Computed values

TM gives a B_Mn⁰ center in B4MnTa (space group P6/mmm) (relative to the pure elements, supercell of 48 atoms) (remark: doubtful: it includes the strain energy of another functional's geometry) an E_form of 4.37 eV.

DD-r2SCANH gives a V_Sn⁰ center in MnNa2Se4Sn (space group I-4) (supercell size: 32 atoms) a theoretical max. energy gap near EF of 1.175 eV, a net magnetic moment of the simulation cell (spin only) of 0.000 Bohr magnetons and a maximum spin magnetic moment on a single atom of 4.108 Bohr magnetons.

HSE06 gives a Ge_Al center (site 1 of 7) in Al7AsGaP7 (space group Cm) (substituted fraction x = 1/14) an energy of substitution of 2.22 eV.

MACE-MPA-0 (machine-learned potential) gives the (100) surface plane of AuInNi2 (space group I-4m2) (3.8 Å thin film) a surface energy σ of 1.12 J/m².